Calculated properties

| formula | case | functional | remark | harmonic wavenumber [cm-1] |
|---|---|---|---|---|
| amorphous SiO2 with a surface OH density of 4.1 nm⁻² | band of the antisymmetric C-H stretch of CH3 bonded to N (the higher in wavenumber of 2 such; one mode per cell) at the reacting site after the step O-H* + (O)2Hf(NEtMe)2* → (O)3Hf(NEtMe)* + HNEtMe (earlier: Hf(NEtMe)4 binds at O-H and loses NEtMe as HNEtMe, then the grafted group loses NEtMe as HNEtMe to another O-H), supercell cross-section 1.5 nm² | PBEsol | such values missed their lab check in r2SCAN+rVV10; one small patch, and a learned potential made the glass; the product may have lower forms | 3026 |